Computed values

Crystal, System, Theory, Remark, "q_Ge (IAO, ground state) [e]"
nitrogen-containing GeO2 on the (001) surface of germanium, Ge atom (bonded to 4 O at 1.73 to 1.76 Å; 1.4 Å into the amorphous GeO2 from the interface) in a stack, HSE06 hybrid DFT, one small model of the interface, 1.64